DFT results

- Σ3 (112)[1-10] symmetric tilt CSL boundary in CsCl-type IrAl with Ir substituted by Zn, substitutional at the most open Ir site, one solute per 0.88 nm²: r²SCAN (remark: not checked against measurements) bulk-to-segregation-site energy difference for the solute, substitutional in bulk IrAl as reference (negative = exothermic segregation) 0.35 eV